compound & symmetry & case & theory & remark & result \\
\hline
wurtzite GaN & P63mc & Li on Ga's site next to Si on Ga's site, charge +1, spin 1, about C1 symmetry & PBEsol on HSE06 geometries & - & net spin on all the Ga atoms 0.01 electrons; net spin on all the Li atoms 0.04 electrons; net spin on all the N atoms 1.96 electrons; net spin on all the Si atoms 0.00 electrons \\
β-Ga2O3 & - & substitutional Te impurity at the O site, +1 charge state, spin-1/2, at the O site with 3 Ga neighbors at an average distance of 1.91 Å, near-Cs symmetry & DD-PBE0 on HSE06 geometries & this charge is never the stable one & net spin on all the Ga atoms 0.07 electrons; net spin on all the O atoms 0.37 electrons; net spin on all the Te atoms 0.56 electrons \\